We ran DFT-r2SCAN on Fe2Sn (space group P-3m1) (spins alternating (11-20) planes) and found that its total magnetic moment per atom is 0.0 μB/atom.
We ran MACE-MPA-0+D3(BJ) (machine-learned potential) on Ge4RuP4 (space group P1, triclinic) (-2.25% uniaxial strain along [100]) and found that its volume per atom is 18 Å³/atom.
We ran WC on Sc9In2GaN3 (space group P-3m1, trigonal) and found that its density of states within about 0.4 eV of the Fermi energy is 0.466 states/eV per atom.
When FeCo2Ge4 (space group C2/m, monoclinic) is calculated with BEEF-vdW (remark: doubtful: it includes the strain energy of another functional's geometry), the formation energy per atom is 0.0 eV/atom.
We ran DFT-PBEsol on In3Al4AsSb6 (space group R3m) and found that its formation energy per atom is -0.1 eV/atom.
We ran DFT-PBEsol on Nb2Ni (space group P4/nmm) and found that its volume per atom is 15 Å³/atom.
We ran DFT-PBEsol on RbTe (space group Pbam, orthorhombic) (+2.4% uniaxial strain along [100], other dimensions held) and found that its mean NN distance is 3.209 angstrom, its d_min(Rb–first shell) is 3.579 angstrom and its d_max from Rb to its first coordination shell is 3.972 angstrom.
When Y2CrAlO6 (space group P4/mmm, tetragonal) is calculated with DFT-r2SCAN (remark: not the ground state), the conduction-band effective mass is 0.50 m_0.
We ran DFT-PBEsol on Ti3TaC2N2 (space group R-3m, rhombohedral) (+2.25% biaxial strain in the (10-10) plane) and found that its volume per atom is 10 Å³/atom.
We ran PET-OMat-S (machine-learned potential) on TiOsPb (space group Cmcm, orthorhombic) and found that its formation energy per atom is 0.3 eV/atom.
We ran optPBE-vdW on SrCrO2 (space group P4/mmm, tetragonal) and found that its volume per atom is 14 Å³/atom.
We ran revTPSS on NiRhPdGa (space group F-43m, cubic) (remark: doubtful: it includes the strain energy of another functional's geometry) and found that its formation energy per atom is -0.4 eV/atom.
We ran PET-MAD-S 1.6 (machine-learned potential) on Pd6AuLi (space group P4/mmm, tetragonal) and found that its bulk modulus is 140 GPa.
We ran PET-OMat-S (machine-learned potential) on KHg4Bi3 (space group P4/mmm, tetragonal) (remark: without LO-TO splitting) and found that its highest Γ-point phonon frequency is 106 cm^-1.
When Cs2SnCl2At2 (space group I4/mmm, tetragonal) (at 0.5 GPa) is calculated with DFT-HSE06, the calculated band gap Eg is 2.0 eV.
When Cd2SSe (space group R-3m, rhombohedral) is calculated with DFT-HSE06, the calculated Eg (direct) is 0.776 eV.